First-principles data

aqueous HF + HCl etch step that breaks the Si-N bond of the SiCN model cluster Si(CH3)2(NH2)-NHSiH3, 3 further explicit waters, etchant at 1 mol/L, its parts already together, associative path | ωB97M-V/SMD//B3LYP-D4 (remark: this method missed its lab check; the vibrations don't confirm a saddle) | third-step (Si–N bond scission) transition-state electronic energy relative to the reactants at infinite separation: -139.9 kJ/mol
Si–O bond cleavage in Si(OH)2F-OSiH3 (a cluster model of SiO2) by HF2⁻ in aqueous solution, 2 further explicit waters, etchant at 1 mol/L, associative path | ωB97M-V/SMD//B3LYP-D4 (remark: this method missed its lab check; no saddle was found, so a constrained structure stands in for it) | third-step (Si–O bond scission) transition-state electronic energy relative to the reactants at infinite separation: -39.9 kJ/mol
the aqueous oxidation of the Ge-Ge bond of GeH(OH)2-GeH3 (a cluster model of germanium) by H2SO5, 3 further explicit waters, etchant at 1 mol/L, its parts already together, multistep oxidation | ωB97M-V/SMD//B3LYP-D4 (remark: this method missed its lab check; probably too high, as this functional overestimates saddles with a long O-O bond) | electronic energy of the third transition state relative to the separated reactants (2 Ge-O bonds form, Ge-Ge breaks and O-O breaks): 37.4 kJ/mol
rupture of the Sc-N linkage in the ScCl2(H2O)-NHSc(OH)2(H2O) cluster (a model of ScN) by H2O2 with its O-O bond intact, in water, 3 further explicit waters, etchant at 1 mol/L, a path on which the metal first binds the new group | ωB97M-V/SMD//B3LYP-D4 (remark: this method missed its lab check; no saddle was found, so a constrained structure stands in for it; includes the metal's uptake of water; the metal may hold too few waters; forms with a further bridge, which can be much lower, were left out) | third-step (Sc–N bond scission) transition-state electronic energy relative to the reactants at infinite separation: -112.0 kJ/mol